First-principles data

Q: What does r2SCAN+U fit to orders, mean field give for CoVF8 (space group P21) (transition: Néel)?
A: The mean-field T_N from exchange constants fitted to magnetic orderings is 400 K.